Crystal	Space group	Functional	Result
Cd₄GeS₆	Cc	r2SCAN meta-GGA	Cd 4d orbital occupancy per atom 10; band center ε_4d − E_VBM of occupied Cd states -7.53 eV; Ge 4s orbital occupancy per atom 1.2; band center ε_4s − E_VBM of occupied Ge states -10.00 eV; Ge 4p orbital occupancy per atom 2.2; S 3p orbital occupancy per atom 5.0
C₄H₃N₂O₃PZn	P2₁/c	r2SCAN+rVV10	Zn 3d orbital occupancy per atom 9.9; band center ε_3d − E_VBM of occupied Zn states -4.08 eV; C 2p orbital occupancy per atom 2.8; band center ε_2p − E_VBM of occupied C states -5.54 eV; P 3p orbital occupancy per atom 1.3; band center ε_3p − E_VBM of occupied P states -5.33 eV
Zr₄PtN₂	Cmcm	r2SCAN meta-GGA	Zr 4d orbital occupancy per atom 2.8; band center ε_4d − EF of occupied Zr states -2.79 eV; Pt 5d orbital occupancy per atom 8.8; band center ε_5d − EF of occupied Pt states -4.18 eV; N 2p orbital occupancy per atom 4.1; band center ε_2p − EF of occupied N states -4.82 eV
RbNaFe₂Cl₆	C2/c	r2SCAN+U+rVV10	Rb 4p orbital occupancy per atom 6.0; band center ε_4p − E_VBM of occupied Rb states -9.39 eV; Fe 3d orbital occupancy per atom 6.2; band center ε_3d − E_VBM of occupied Fe states -3.52 eV; Cl 3p orbital occupancy per atom 5.7; band center ε_3p − E_VBM of occupied Cl states -2.45 eV